Calculated properties

Task: estimate the r²SCAN result for V2Mn3Si2 (Immm).
Answer: formation energy -0.20 eV per atom